DFT results

MgAl2O4 spinel (Fd-3m) | PBE0 | calculated minimum direct band gap: 7.95 eV | density: 3.59 g/cm^3 | energy above the convex hull of competing phases: -46 meV atom⁻¹; vs lab value: density = 3.583 g/cm³ (spinel, at STP)
Ca2Al7 (R-3m), (11-20) slab | r2SCAN | surface energy: 0.93 J m⁻²
LuRuB2 (Pnma) | r2SCAN | density: 10.42 g/cm^3 | energy above the convex hull of competing phases: -13 meV atom⁻¹ | cohesive energy: 6.46 eV atom⁻¹ | Fermi-level density of states: 0.58 per eV per atom
Zr5Co4Ni (P4/mmm) | r2SCAN | atomic volume: 16.5 Å³/atom